Simulation summary

| formula | space group | system | method | electronic density of states near the Fermi level (within about 0.2 eV) [states/eV per atom] | ΔE vs. the undeformed cell [meV per atom] | uniaxial stress (+ tensile, − compressive) [GPa] |
|---|---|---|---|---|---|---|
| Zr6WPt | I4/mmm | -1.6% uniaxial strain along [110] | r2SCAN+SOC | 1.026 | 2.408 | -2.311 |